With PBEsol+D3(BJ)-ATM, we obtain for CdSnF₆ (Fm3̄m) (constrained to the CaSnF₆ lattice) (remark: without LO-TO splitting) a top zone-centre optical mode of 606 cm-1.

With PBEsol, we obtain for SrPd₂As₂ (I4/mmm) (remark: without LO-TO splitting) a top zone-centre optical mode of 209 cm-1.